{"compound": "tr3-CaSi2", "system": "point defect Ge(Si), -1.2% biaxial strain in the (0001) plane, 1/32 doping", "method": "DFT-LDA", "remark": "doubtful: it includes the strain energy of another functional's geometry", "substitution energy [eV]": -0.11}
{"compound": "CoCuAl2", "space_group": "P4/mmm, no. 123", "system": "neutral point defect Cu(Co), periodic cell with 32 atoms", "method": "DFT (PBE)", "remark": "doubtful", "net spin moment of the cell [μB]": 1.884}
{"compound": "KRbH2", "space_group": "P4/mmm", "method": "B3LYP", "remark": "doubtful: it includes the strain energy of another functional's geometry", "energy of mixing from RbH and KH in the Fm-3m structure [meV/atom]": 9.472}
{"compound": "AlSb", "space_group": "F-43m", "system": "(110) surface, 13.2 Å film", "method": "DFT (PBE)", "mean distance to the nearest neighbour [Å]": 2.686, "distance between the film's outermost nuclei [Å]": 11.56, "shortest distance between two atoms [Å]": 2.668}
{"compound": "ScZrGa2Ge2", "space_group": "C2, no. 5", "system": "point defect Mn(Sc), site fraction 1/6", "method": "r2SCAN meta-GGA", "lattice constant a [Å]": 3.871, "lattice constant b [Å]": 13.89, "lattice constant c [Å]": 3.958, "mean distance from the doped site to its 12 nearest neighbours [Å]": 2.912, "change in volume per atom [%]": -0.763}
{"compound": "SbPO4", "space_group": "P2_1/m, no. 11", "system": "(010)-oriented surface, 14.6 Å thick layer", "method": "PBE+D3", "electron affinity [eV]": 3.15}
{"compound": "GaAl2N3", "space_group": "R3, no. 146", "system": "neutral point defect V(N) (site 1 of 4), periodic cell with 48 atoms", "method": "DFT (PBE)", "net spin moment of the cell [μB]": 0.999, "largest spin moment on one atom [μB]": 0.033}
{"compound": "WS3", "space_group": "P4/ncc", "system": "sheet, 1 layer", "method": "r2SCAN+D3(BJ)", "cleavage energy [J/m²]": 0.35}
{"compound": "InAuPdSn", "space_group": "P3m1", "system": "(11-20) surface, 6.3 Å film", "method": "DFT (PBE)", "calculated band gap [eV]": 0.00}
{"compound": "2H-AlN", "system": "(10-10)-oriented surface, 16.1 Å thick layer", "method": "PBE+D3(BJ)", "remark": "doubtful: it includes the strain energy of another functional's geometry", "surface energy [J/m²]": 2.67}
{"compound": "SnGeBi3SbSe8", "system": "sheet", "method": "r2SCAN meta-GGA", "remark": "doubtful: it includes the strain energy of another functional's geometry", "energy of mixing from SnGeBi4Se8 and SnGeSb4Se8 as such sheets [meV/atom]": -0.912}
{"compound": "fergusonite LuTaO4", "space_group": "C2/c, no. 15", "system": "point defect Ca(Lu), site fraction 1/4", "method": "WC", "remark": "doubtful: the moment doesn't fit the electron count, so bands are partly filled on this k-mesh", "calculated widest gap near the Fermi level [eV]": 3.932, "calculated gap between filled and empty levels [eV]": 0.000}